First-principles data

[GGA-PBE] 2H-GaCuO2 (P63/mmc), (10-10) surface, 7.9 Å film: conduction band minimum below the vacuum level = 4.51 eV
[HSE06@PBE] SiGe₅C₆ (P31m): calculated energy band gap = 1.32 eV